| Crystal | Symmetry | Method | Calculated E_gap with SO coupling [eV] |
|---|---|---|---|
| IrSnY3 | Cmcm | r2SCAN | 0.00 |
| B3Ir7Zn5 | Pmma | r2SCAN | 0.00 |